Simulation summary

GeSb2S4 (R-3m) | r2SCAN+rVV10 | lowest zone-center optical phonon frequency (negative if imaginary) -43.01 cm⁻¹